DFT results

HSEsol gives W2Na2O7 (Cmce, orthorhombic) a static dielectric constant ε_0 of 8.5. As measured, it has a static permittivity of 8.1 (ceramic, microwave frequency).
DFT-PBEsol gives rock-salt RbBr a static dielectric constant ε_0 of 5.3. Experiment gives RbBr (Fm-3m) a static permittivity of 4.86 (298 K).